MoGeSi (No. 107), under biaxial strain of +1% in the (001) plane by PET-MAD-S 1.6 (machine-learned potential) → total energy per atom referenced to zero strain 3.854 meV per atom, average in-plane stress (σxx + σyy)/2 (tensile > 0) 4.296 GPa
CuAu-ordered Al₀.₅Ga₀.₅As, under biaxial strain of -1.5% in the (110) plane by PBEsol → total energy per atom referenced to zero strain 3.968 meV per atom, average in-plane stress (σxx + σyy)/2 (tensile > 0) -1.842 GPa
Ta₄MoWCo₂ (No. 123), under biaxial strain of +2.25% in the (110) plane by CHGNet 0.3.0 (machine-learned potential) → total energy per atom referenced to zero strain 5.989 meV per atom, average in-plane stress (σxx + σyy)/2 (tensile > 0) 2.718 GPa
Cu₄In₃AlO₈ (No. 10), uniaxially strained by +1% along [001], zero transverse strain by r2SCAN → total energy per atom referenced to zero strain 1.310 meV per atom, uniaxial tensile stress (negative in compression) 3.786 GPa
MgVPCl (No. 123), under biaxial strain of -2.25% in the (001) plane by PBE → total energy per atom referenced to zero strain 9.425 meV per atom, average in-plane stress (σxx + σyy)/2 (tensile > 0) -4.177 GPa
zinc-blende AlP (No. 216), uniaxially strained by +1.6% along [110], zero transverse strain by GFN1-xTB (tight binding) → total energy per atom referenced to zero strain 2.050 meV per atom, uniaxial tensile stress (negative in compression) 1.871 GPa
FeB-type TiSi, under biaxial strain of +3.6% in the (001) plane by PET-OMat-S (machine-learned potential) → total energy per atom referenced to zero strain 34.29 meV per atom, average in-plane stress (σxx + σyy)/2 (tensile > 0) 9.471 GPa
Ag₃AuCu₂Sn₂ (No. 6), under biaxial strain of -1.5% in the (010) plane by PBEsol (remark: doubtful) → total energy per atom referenced to zero strain 2.257 meV per atom
RuNi₂Si₆ (No. 164), +3% [11-20]/[1-100] shear strain by PET-OMat-S (machine-learned potential) → total energy per atom referenced to zero strain 1.116 meV per atom, shear stress 0.847 GPa
YSc₃InN₅ (No. 160), under biaxial strain of +2.4% in the (0001) plane by SevenNet-0 (machine-learned potential) → total energy per atom referenced to zero strain 15.21 meV per atom, average in-plane stress (σxx + σyy)/2 (tensile > 0) 7.994 GPa
cubic perovskite NaTaO₃, -3% strain applied along the [001] axis by PBE → total energy per atom referenced to zero strain 17.06 meV per atom, uniaxial tensile stress (negative in compression) -14.94 GPa
Sn₅Cd₃O₈ (No. 8), under biaxial strain of -1.2% in the (001) plane by rVV10 → total energy per atom referenced to zero strain 0.628 meV per atom, average in-plane stress (σxx + σyy)/2 (tensile > 0) -0.450 GPa